First-principles data

* ordered Ta0.5Nb0.5GeSi (C2/m): DFT-PBEsol bulk modulus 173 GPa
* K5H4F (R-3m), shear strain of +2.4% between the [0001] and [11-20] directions: DFT-PBEsol energy relative to the unstrained cell 0.510 meV/atom, shear stress 0.322 GPa
* ordered ZnGe0.5Si0.5Sb0.5As1.5 (P1): DFT-PBEsol shear modulus (Hill average) 38.29 GPa, Young's modulus (Hill average) 96.33 GPa, highest zone-centre vibration of the computed cell 371.9 cm⁻¹, energy of mixing from Zn2GeSiAs4 and Zn2GeSiSb4 in the I-4 structure 15.60 meV/atom, Poisson's ratio (Hill average) 0.258, longitudinal speed of sound in a polycrystal 4.760 km/s
* Cs2CdH4 (I4/mmm): DFT-r2SCAN calculated band gap 2.2 eV
* ordered Ba0.5Sr0.5ZrO3 (I-42m): DFT (LDA) mean electron effective mass 0.66 m_e
* Pd4Au3Al (I4/mmm): HISS+SOC calculated band gap 0.0 eV
* TaPt3 (P4/mmm): optB88-vdW formation energy -0.5 eV/atom
* Ba3PdAs4 (Immm): DFT-HSE06 (remark: without LO-TO splitting) highest zone-center phonon frequency 233 cm-1
* Nb2CuSi2 (Immm): DFT-PBEsol longitudinal speed of sound in a polycrystal 6.980 km/s, transverse speed of sound in a polycrystal 3.938 km/s, elastic Debye temperature 537.0 K
* In2AlBP4 (I-42m): DFT-r2SCAN static dielectric constant 12
* Ti2NbSn (Fm-3m): DFT-r2SCAN volume 18 Å³/atom
* PdAuCu2 (R3m): BLYP formation energy 0.0 eV/atom
* AlBN2 (Pmc2_1), (100) biaxial strain, ε∥ = -3.6%, ε⊥ = 0: HSE06+BSE refractive index at 589 nm with excitons 2.237
* AuSn2In (I-4m2): DFT-PBEsol (remark: doubtful: the cell is unstable against strain in DFT) elastic constant C11 53.78 GPa, elastic constant C12 85.50 GPa, elastic constant C13 64.14 GPa, elastic constant C33 75.59 GPa, elastic constant C44 6.21 GPa
* WC-type MoC, -2% biaxial strain parallel to (0001): PET-OMAD-S (machine-learned potential) lowest optical phonon at the zone centre (negative if imaginary) 605.8 cm⁻¹
* CsPb2F5 (I4/mmm): DFT-r2SCAN lattice constant a 4.731 Å, lattice constant c 13.85 Å, density 6.885 g/cm³, mean distance to the nearest neighbour 2.450 Å